Simulation summary

- NaZr2VF11 (C2/m), Mo-on-vanadium substitution (Mo_V), on 1 of 4 sublattice sites: PBEsol net spin magnetization integrated over the cell 11 Bohr magnetons, largest local magnetic moment (spin contribution) 2.287 Bohr magnetons
- CsNa2Bi (R-3m), neutral Na vacancy (V_Na), cell size N_atoms = 32: r2SCAN+D4 (remark: doubtful: the moment doesn't fit the electron count, so bands are partly filled on this k-mesh) net spin magnetization integrated over the cell 0.778 Bohr magnetons, largest local magnetic moment (spin contribution) 0.160 Bohr magnetons
- MgPb2S2Se (I4/mmm), Sb-on-Se substitution (Sb_Se), on 1 of 5 sublattice sites: r2SCAN (remark: doubtful: the moment doesn't fit the electron count, so bands are partly filled on this k-mesh) net spin magnetization integrated over the cell 0.704 Bohr magnetons, largest local magnetic moment (spin contribution) 0.182 Bohr magnetons
- La3CrAlS7 (P63), neutral La self-interstitial (La_i), cell size N_atoms = 24: WC (remark: doubtful: the moment doesn't fit the electron count, so bands are partly filled on this k-mesh) net spin magnetization integrated over the cell 8.689 Bohr magnetons, largest local magnetic moment (spin contribution) 3.676 Bohr magnetons
- monoclinic zirconia, Lu-on-Zr substitution (Lu_Zr), 6.25% Lu-doped: PBEsol (remark: doubtful) net spin magnetization integrated over the cell 0.354 Bohr magnetons, largest local magnetic moment (spin contribution) 0.032 Bohr magnetons
- magnesium tetraboride (Pnma), Ru-on-Mg substitution (Ru_Mg), on 1 of 8 sublattice sites: WC (remark: doubtful: the moment doesn't fit the electron count, so bands are partly filled on this k-mesh) net spin magnetization integrated over the cell 0.889 Bohr magnetons, largest local magnetic moment (spin contribution) 0.669 Bohr magnetons
- Mg3Sc2SiO8 (Cm), neutral Mg vacancy (V_Mg) (site 2 of 3), cell size N_atoms = 28: N12 net spin magnetization integrated over the cell 2 Bohr magnetons, largest local magnetic moment (spin contribution) 0.655 Bohr magnetons
- 2H-silicon carbide, H-on-Si substitution (H_Si), on 1 of 24 sublattice sites: PBEsol+D3 net spin magnetization integrated over the cell 1 Bohr magnetons, largest local magnetic moment (spin contribution) 0.199 Bohr magnetons
- Cs2NaFeBr6 (I4/mmm), neutral Na self-interstitial (Na_i), cell size N_atoms = 30: PBEsol (remark: not the ground state) net spin magnetization integrated over the cell 14 Bohr magnetons, largest local magnetic moment (spin contribution) 3.758 Bohr magnetons
- Ge4Si (I41/amd), neutral Si vacancy (V_Si), cell size N_atoms = 50: r2SCAN+rVV10 (remark: doubtful) net spin magnetization integrated over the cell 0.250 Bohr magnetons, largest local magnetic moment (spin contribution) 0.019 Bohr magnetons
- LiZrCoGe (F-43m), neutral antisite Ge on the Li sublattice (Ge_Li), cell size N_atoms = 32: r2SCAN+rVV10 net spin magnetization integrated over the cell 1 Bohr magnetons, largest local magnetic moment (spin contribution) 0.217 Bohr magnetons
- Na2H4NiSe2O10 (P-1), Te-on-Se substitution (Te_Se), on 1 of 4 sublattice sites: r2SCAN+rVV10 net spin magnetization integrated over the cell 4 Bohr magnetons, largest local magnetic moment (spin contribution) 1.717 Bohr magnetons
- HfSnO4 (I-4m2), Sc-on-Hf substitution (Sc_Hf), on 1 of 5 sublattice sites: r2SCAN net spin magnetization integrated over the cell 1 Bohr magnetons, largest local magnetic moment (spin contribution) 0.114 Bohr magnetons
- K2NaSbCl6 (R3), Ra-on-K substitution (Ra_K) (site 2 of 2), on 1 of 8 sublattice sites: OFR2 net spin magnetization integrated over the cell 0.999 Bohr magnetons, largest local magnetic moment (spin contribution) 0.116 Bohr magnetons
- theta-alumina, H-on-O substitution (H_O) (site 1 of 3), 2.78% H-doped: r2SCAN+D3(BJ) net spin magnetization integrated over the cell 1 Bohr magnetons, largest local magnetic moment (spin contribution) 0.112 Bohr magnetons
- Zn3Al2Sn3N8 (P-4), neutral Sn vacancy (site 2 of 2), 32-atom cell: r2SCAN+D3(BJ) net spin magnetization integrated over the cell 4 Bohr magnetons, largest local magnetic moment (spin contribution) 0.594 Bohr magnetons